## Hg2Zn3S2Te3 in Imm2, +2% uniaxial strain along [100], other dimensions held
PET-MAD-S 1.6 (machine-learned potential) results
remark: without LO-TO splitting
top zone-centre optical mode: 265 cm-1

## Al4SbAs3 in Pm-3m
DFT-PBEsol results
formation energy per atom: -0.12 eV/atom